With HSE06 hybrid DFT, we obtain for a F–vacancy defect pair (F_O–V_In) in c-indium oxide (charge -1, spin 1/2, on the In site with 6 O at a mean 2.19 Å, about C1 symmetry, nucleus: In with 6 O at 2.05 to 2.28 Å, 2.28 Å from the atom with the most spin) (remark: this charge is never the stable one; the isotropic part lacks core polarization) an A_iso(¹¹⁵In) of -55.2 MHz and an axial hyperfine parameter b for indium-115 (with A∥ = a + 2b) of -2.14 MHz.

With r²SCAN on HSE06 geometries, we obtain for Ga-site Cr (Cr_Ga) in IGZO (P2/m, monoclinic) (Ga and Zn ordered in rows, charge +2, spin 1/2, about Cs symmetry, nucleus: In with 6 O at 2.14 to 2.40 Å, 3.61 Å from the atom with the most spin) (remark: the isotropic part lacks core polarization) an A_iso(¹¹⁵In) of 14.2 MHz and an axial hyperfine parameter b for indium-115 (with A∥ = a + 2b) of 0.28 MHz.

With HSE06 hybrid DFT, we obtain for a P-site vacancy (V_P) in ZB indium phosphide (charge +2, spin 1/2, about C3v symmetry, nucleus: In with 3 P at 2.51 Å, with the most spin, mean of 3 alike) (remark: this charge is never the stable one; the isotropic part lacks core polarization) an A_iso(¹¹⁵In) of 121 MHz and an axial hyperfine parameter b for indium-115 (with A∥ = a + 2b) of 41.0 MHz.

Calculations on In on Si's site next to a vacancy of Si in diamond cubic Si (Fd-3m) (charge -2, spin 1/2, about C2h symmetry, nucleus: In with 6 Si at 2.81 to 2.83 Å, part of the defect, 2.83 Å from the atom with the most spin) with HSE06 hybrid DFT (remark: the isotropic part lacks core polarization) yield an A_iso(¹¹⁵In) of -340 MHz and an axial hyperfine parameter b for indium-115 (with A∥ = a + 2b) of 5.87 MHz.